First-principles data

| Compound | Case | Functional | Remark | Fermi level, counted upwards from the conduction band minimum, at which the ion takes two electrons and parts into a neutral O vacancy and a distant ion (charge +1) [eV] |
|---|---|---|---|---|
| O-site F dopant in low-density a-InGaZnO4 (5.24 g/cc) | threefold O site in the pristine host, with Zn at 2.00 Å and In at 2.04 and 2.05 Å | DD-PBE0 | a learned potential made the glass; not checked against measurements; one site in one model | -0.15 |